{"formula": "HfPbO3", "sg": "P2_1/m", "xc": "DFT-r2SCAN", "remark": "without LO-TO splitting", "top zone-centre optical mode [cm⁻¹]": 682}
{"formula": "BiSe2", "sg": "Ibam", "xc": "vdW-DF3-opt1", "density of states N(E) averaged over approximately E_F ± 0.4 eV [states/eV per atom]": 0.278}
{"formula": "BiPb2Sr", "sg": "P4/mmm", "xc": "DFT-r2SCAN", "lowest optical-branch frequency at the BZ center (negative for an imaginary mode) [cm⁻¹]": 10.17}
{"formula": "AlCo3W2", "sg": "Cmmm", "xc": "PET-OMat-S (machine-learned potential)", "K_0 [GPa]": 235}